| formula | system | theory | remark | formation energy of the initial state from the neutral dangling bond and gas-phase H₂O [eV] |
|---|---|---|---|---|
| a Ge dangling bond (backed by three Si) near the interface of SiO2 on relaxed Si0.75Ge0.25(001) | 0.5 Å into the Si0.75Ge0.25 from interface 2, total charge 0, reaction: Ge• + H2O → Ge-OH + H | RPBE | one path at one site in one model; the released atom ends up bonded, not free; the reactants have a lower arrangement; not checked against measurements | 0.50 |
| a Si dangling bond (backed by two Si and one O) near the interface of HfSiO4 on Si(001) | 0.7 Å into the Si from interface 1, the upper (001) face of Si against HfSiO4, total charge 0, reaction: Si• + H2O → Si-OH + H | r²SCAN+rVV10 | one path at one site in one model; the start was held apart, and is no minimum; the released atom ends up bonded, not free; the path dips below its start; not checked against measurements | -0.21 |